crystal, space group, method, result
Ca3Al3SbSi2O14, P321, r²SCAN, "constant-volume specific heat (Cv, 298 K) 0.648 J/g·K"
MoO3, Cmcm, HSE06+SOC, intrinsic S_aa(600 K) -693 uV/K; intrinsic S_aa(900 K) -478 uV/K; intrinsic b-axis thermopower at 600 K -648 uV/K; intrinsic b-axis thermopower at 900 K -356 uV/K; undoped c-axis Seebeck coefficient at 600 K -617 uV/K; undoped c-axis Seebeck coefficient at 900 K -418 uV/K